Q: What does r2SCAN give for a Nb dopant on a Ta site (Nb_Ta) in cubic K2TaRuO6 (Fm-3m) (substitution level 1/4) (remark: not the ground state; doubtful)?
A: The substitution energy is 0.54 eV.

Task: estimate the N12 result for a Nb dopant on a Se site (Nb_Se) in monoclinic CuSeO4 (C2/c) (substitution level 1/6) (remark: doubtful: it includes the strain energy of another functional's geometry).
Answer: substitution energy -5.13 eV

Q: What does vdW-DF3-opt1 give for an Y dopant on a Sc site (Y_Sc) in monoclinic ScInGaN3 (Cc) (substitution level 1/6) (remark: doubtful: it includes the strain energy of another functional's geometry)?
A: The substitution energy is 0.50 eV.

Task: estimate the r2SCAN+rVV10 result for a Ti dopant on a Sc site (Ti_Sc) (12-fold site) in orthorhombic Sc3Rh (Pnma) (substitution level 1/24).
Answer: substitution energy 0.56 eV

Task: estimate the r2SCAN+rVV10 result for a Mn dopant on a Mo site (Mn_Mo) in beta-ZnMoO4 (substitution level 1/4).
Answer: substitution energy 4.28 eV

Task: estimate the HSE06 result for Cl substituting for O in ZnAlNO (Pmc21) (1 in 8) (remark: doubtful: it includes the strain energy of another functional's geometry).
Answer: substitution energy 5.64 eV

Task: estimate the PET-OMat-S (machine-learned potential) result for a Zn dopant on a Sn site (Zn_Sn) (next to 6 In and 6 Sn) in orthorhombic In7Sn5 (Pmm2) (substitution level 1/15).
Answer: substitution energy 0.29 eV

Task: estimate the r2SCAN result for Ta substituting for Nb in Nb3Ir (Pm-3n) (1 in 24).
Answer: substitution energy -0.07 eV

Task: estimate the rVV10 result for a Cr dopant on a Mo site (Cr_Mo) (site 1 of 2) in trigonal ordered MoVS3.5Se0.5 (P3m1) (substitution level 1/6).
Answer: substitution energy 0.83 eV

Task: estimate the MS-B86bl result for a Te dopant on a Sb site (Te_Sb) (next to 1 Al and 3 In) in trigonal InAl5P4Sb2 (P3m1) (substitution level 1/6) (remark: doubtful: it includes the strain energy of another functional's geometry).
Answer: substitution energy 0.03 eV

Task: estimate the r2SCAN result for a Mg dopant on a Zn site (Mg_Zn) in tetragonal ZnSnSb2 (I-42d) (substitution level 1/10).
Answer: substitution energy -0.36 eV

Task: estimate the PBEsol result for Fe substituting for Pt in YPt2Cu (P4/mmm) (1 in 16).
Answer: substitution energy 2.31 eV

Q: What does r2SCAN give for Cl substituting for Te (next to 5 Ba and 1 Ca) in Ba3CaTe4 (Cmmm) (1 in 16)?
A: The substitution energy is -0.29 eV.

Task: estimate the vdW-DF-cx result for Cu substituting for Ni in NbNi2Si2 (I4/mmm) (1 in 10) (remark: doubtful: it includes the strain energy of another functional's geometry).
Answer: substitution energy 0.84 eV

Task: estimate the r2SCAN result for a Br dopant on an O site (Br_O) (2-fold site) in beta-AgAlO2 (substitution level 1/16).
Answer: substitution energy 3.54 eV

Q: What does mBEEF give for a Bi dopant on a Sn site (Bi_Sn) in tetragonal RhSn2 (I4/mcm) (substitution level 1/16) (remark: doubtful: it includes the strain energy of another functional's geometry)?
A: The substitution energy is 0.69 eV.

Q: What does PBEsol give for an In dopant on a Ge site (In_Ge) in monoclinic Ba2GeAs2 (P2_1/c) (substitution level 1/8)?
A: The substitution energy is 0.59 eV.

Task: estimate the MACE-MPA-0 (machine-learned potential) result for a Pb dopant on a Ga site (Pb_Ga) in hexagonal Ta2Fe3Ga (P6_3/mmc) (substitution level 1/6).
Answer: substitution energy 2.76 eV

Q: What does LDA give for a Cr dopant on a Pd site (Cr_Pd) in cubic PdSe2 (substitution level 1/8) (remark: doubtful: it includes the strain energy of another functional's geometry)?
A: The substitution energy is 0.29 eV.

Task: estimate the PBEsol result for Pd substituting for Co in Sc2RuCo (P4/mmm) (1 in 8).
Answer: substitution energy -1.34 eV

Task: estimate the PET-OMat-S (machine-learned potential) result for a W dopant on a Cu site (W_Cu) in cubic TiCu2Al (Fm-3m) (substitution level 1/16).
Answer: substitution energy 1.18 eV

Task: estimate the r2SCAN+D4 result for Cl substituting for Se in RbAg3Se2 (P-3m1) (1 in 12) (remark: doubtful: it includes the strain energy of another functional's geometry).
Answer: substitution energy 0.64 eV

Q: What does LDA give for S substituting for Te (6-fold site) in K2Te3 (Pnma) (1 in 24) (remark: doubtful: it includes the strain energy of another functional's geometry)?
A: The substitution energy is -0.02 eV.

Task: estimate the r2SCAN+rVV10 result for a Pb dopant on a Sn site (Pb_Sn) (site 2 of 2) in tetragonal Ba4Sn3O10 (I4/mmm) (substitution level 1/6) (remark: doubtful: it includes the strain energy of another functional's geometry).
Answer: substitution energy 2.97 eV